Zr-Al compound ZrAl (space group Cmcm), interstitial C adjacent to a vacancy on the Zr sublattice, in a hole beside the vacant site by PBEsol (remark: not checked against measurements) → formation energy relative to that of another arrangement of the same pair -0.72 eV, formation energy relative to that of C's most stable site (extreme Zr-rich limit, where a native defect costs no energy) 3.31 eV, formation energy relative to that of C's most stable site (extreme Al-rich limit, where a native defect costs no energy) 2.17 eV, formation energy relative to that of C's most stable site (chemical potentials midway between their two extremes) 2.74 eV
CaSi (space group Cmcm), interstitial O next to a vacancy of Ca, in a hole beside the vacant site by RPBE (remark: not checked against measurements) → formation energy relative to that of another arrangement of the same pair -0.36 eV, formation energy relative to that of O's most stable site (extreme Ca-rich limit, where a native defect costs no energy) 2.66 eV, formation energy relative to that of O's most stable site (extreme Si-rich limit, where a native defect costs no energy) 0.04 eV, formation energy relative to that of O's most stable site (chemical potentials midway between their two extremes) 1.15 eV